Calculated properties

reaction Ru(CH2CHCHCH2)(PhEt)* + O* → Ru(CH2CHCHCH)(PhEt)* + OH* on Ru(0001) precovered with 7.5 O per nm², 1.59 nm² cell, PhEt: ethylbenzene by harmonic transition-state theory on RPBE//rev-vdW-DF2 (remark: an adsorbate's ring lies on the surface, and has nearly left its metal; an adsorbed state may be short-lived; the barrier may be far too high, as the path may not begin at the reactant's lowest pose; may be too fast, as any rise to the separated fragments isn't counted) -> log10(k_f/s⁻¹) at 200 °C, per site at unit coverages -8.1, log10(k_f/s⁻¹) at 300 °C, per site at unit coverages -4.4, log10(k_f/s⁻¹) at 400 °C, per site at unit coverages -1.7
Mo(acac)3* → Mo(CH3C(O)CC(CH3)O)(acac)2* + H* step on molybdenum (110) bearing 14.3 adsorbed Zn atoms per nm², 1.75 nm² cell, acac: acetylacetonate by harmonic transition-state theory on RPBE//rev-vdW-DF2 (remark: may be too fast, as any rise to the separated fragments isn't counted; the reactant is unbound in this method, so this means little) -> log10(k_f/s⁻¹) at 200 °C -19.8, log10(k_f/s⁻¹) at 300 °C -14.4, log10(k_f/s⁻¹) at 400 °C -10.6
the reaction IrO(Cp)* → IrO* + (Cp)* on Ir(100) by harmonic transition-state theory on r2SCAN+rVV10//rev-vdW-DF2 (remark: the same calculation in rev-vdW-DF2 missed its lab check on barriers; an adsorbate's ring lies on the surface, and has nearly left its metal) -> log10(k_f/s⁻¹) at 200 °C 11.0, log10(k_f/s⁻¹) at 300 °C 11.4, log10(k_f/s⁻¹) at 400 °C 11.6
SiHCl3* dissociation to SiHCl2* + Cl* over Si-precovered, Si-terminated NbSi2(10-12) (13.7 adatoms/nm²), lateral cell area: 1.53 nm² by harmonic transition-state theory on rev-vdW-DF2 (remark: this method missed its lab check on clean surfaces' barriers; the layer has a lower arrangement that the search missed) -> log10(k_f/s⁻¹) at 200 °C 3.8, log10(k_f/s⁻¹) at 300 °C 5.3, log10(k_f/s⁻¹) at 400 °C 6.3, log10 of the reactive sticking probability at 300 °C -6.7